- tetragonal SrTiO3 in I4/mcm, +3% uniaxial strain along [001]: rigid-ion Morse (force field) (remark: doubtful) strain-induced change in total energy 5.217 meV per atom, uniaxial stress (+ tensile, − compressive) 4.491 GPa